DFT results

At the r2SCAN level, K2OsO3 [P63/m] shows a volume per atom of 21.4 Å3/atom.
At the r2SCAN level, Mn3Si5 [P-4n2] shows a volume per atom of 11.9 Å3/atom.
At the r2SCAN level, Ti8NiBi2 [C2/m] shows a volume per atom of 17.7 Å3/atom.
According to r2SCAN, Sr2NiIn2 [C2/m] has a volume per atom of 28.7 Å3/atom.